compound, space group, case, theory, remark, result
Au₃Ag₂, "P4/m, tetragonal", -, PBEsol, -, volume 17 Å³/atom
Ru₂RhAl₃, "P4/mmm, tetragonal", "neutral Al vacancy (next to 8 Ru), supercell of 24 atoms", r2SCAN, -, N(E) within ~0.4 eV of E_F 0.730 states/eV per atom
Be₂HgZnS₄, "Cm, monoclinic", "(010) face, 7.3 Å thick film", HSE06, -, mean distance to the closest neighbouring atom 2.139 Å; height difference between the highest and lowest nuclei in the film 6.393 Å; shortest interatomic distance 2.027 Å
V₃C, "Pmmn, orthorhombic", "(100) face, 4.1 Å thick film", r2SCAN, -, N(E) within ~0.2 eV of E_F 1.140 states/eV per atom
Cd₂HgSe₂Te, "Cm, monoclinic", "(010) face, 4.4 Å thick film", HSE06, -, mean distance to the closest neighbouring atom 2.616 Å; height difference between the highest and lowest nuclei in the film 3.048 Å; shortest interatomic distance 2.577 Å
ScPtAgZn, F-43m, "(110) surface, 11.3 Å film", SCAN+rVV10, -, N(E) within ~0.2 eV of E_F 0.422 states/eV per atom
Zr₃RhCo₂Ga₃, "P6̄2m, hexagonal", "(101̄0) face, 6.0 Å thick film", r2SCAN, -, N(E) within ~0.2 eV of E_F 1.079 states/eV per atom
Mg2HfZrRh4, P4/mmm, -, HISS, -, N(E) within ~0.4 eV of E_F 0.151 states/eV per atom
MgTi₃C, "Pm3̄m, cubic", -, PBEsol, -, N(E) within ~0.4 eV of E_F 0.647 states/eV per atom
Sn8Si7C, Cm, "neutral H interstitial, 48-atom cell", HSE06, -, calculated gap between the highest occupied and lowest unoccupied levels 0.000 eV
Sc5Co2, C2/c, -, SOGGA, doubtful: it includes the strain energy of another functional's geometry, formation energy per atom -0.2 eV/atom
CoCu₇, "P2₁/m, monoclinic", "(010) face, 5.0 Å thick film", HSE06, doubtful, spin polarization ratio near the Fermi energy 5.32 %
LuVO4, C2/c, "Sb substituting for V, 1 in 4", HSE06, -, unit-cell parameter a 5.026 Å; lattice parameter c 11.02 Å; mean dopant-site bond length (CN = 4) 1.871 Å; ΔV_atom/V_atom 2.027 %
SrNi₂Mg₃, "P6/mmm, hexagonal", -, AM05, -, N(E) within ~0.4 eV of E_F 0.552 states/eV per atom
HgZn₂SSe₂, "Imm2, orthorhombic", "As dopant on a Se site (next to 4 Zn), 1 out of 10", HSE06, -, calculated largest E_g near the Fermi energy 1.220 eV; calculated gap between the highest occupied and lowest unoccupied levels 0.000 eV
Na₂CN₂, "C2/m, monoclinic", "(100) face, 14.2 Å thick film", SOGGA, doubtful: it includes the strain energy of another functional's geometry, surface energy per unit area 0.6 J/m²
W₅Mo₄, "C2/m, monoclinic", "(100) face, 9.4 Å thick film", PBEsol, -, electron work function 4.2 eV
Sc₅Ga₂Si, "Fmmm, orthorhombic", "neutral Sc vacancy (11-fold site), supercell of 32 atoms", OFR2, -, N(E) within ~0.4 eV of E_F 0.931 states/eV per atom
Ba₂PI, "R3̄m, rhombohedral", -, PBEsol, without LO-TO splitting, ω_max(Γ) 206 1/cm
RhPt4, R-3m, -, LDA, -, N(E) within ~0.2 eV of E_F 1.834 states/eV per atom
ScSbO4, I41md, "neutral Sb vacancy, 24-atom cell", r2SCAN, -, net spin magnetization integrated over the cell 5 Bohr magnetons; largest on-site spin moment 0.760 Bohr magnetons
CdMn₂Br₆, "P3̄1m, trigonal", -, r²SCAN+rVV10, -, largest on-site spin moment 4.613 Bohr magnetons
In₃GaPSb₃, "R3m, rhombohedral", "(112̄0) face, 8.8 Å thick film", r2SCAN, -, valence band maximum below the vacuum level 4.9 eV
SrZn₂In, "R3m, rhombohedral", "(112̄0) face, 6.6 Å thick film", r²SCAN+SOC, -, surface energy per unit area 0.7 J/m²
Ag5Cu4, P-3m1, "neutral N interstitial, 36-atom cell, Cu-rich", r²SCAN+D3(BJ), -, E_f 0.8 eV
Ti₃W, "Cmcm, orthorhombic", "(001) face, 4.4 Å thick film", r2SCAN, -, mean distance to the closest neighbouring atom 2.520 Å; height difference between the highest and lowest nuclei in the film 2.350 Å; shortest interatomic distance 2.507 Å
CdSn₂O₂Br₂, "C2/m, monoclinic", -, HSE06, -, calculated E_gap 2.8 eV
Hf₂RuGe₂, "P4/mbm, tetragonal", "(100) face, 6.4 Å thick film", PBEsol, -, electron work function 4.3 eV
Cs₃KAu₄, "Im3̄m, cubic", -, MS2, doubtful: the gap is so narrow that the bands may be inverted, hole conductivity effective mass (directional harmonic mean) 0.160 m₀
AuCu₂SbS₄, "I4̄2m, tetragonal", "Cd dopant on an Au site, 1 out of 4", AM05, -, calculated largest E_g near the Fermi energy 0.795 eV; calculated gap between the highest occupied and lowest unoccupied levels 0.000 eV
GaAlSe3, C2/m, -, MACE-MPA-0+D3(BJ) (machine-learned potential), -, VRH shear modulus G 16.29 GPa; modulus of elasticity (Hill average) 40.85 GPa; Poisson's ratio (Hill) 0.254
Rh3GeBi2, Cmc21, "(100) surface, 17.4 Å film", rev-vdW-DF2, -, electron work function 4.4 eV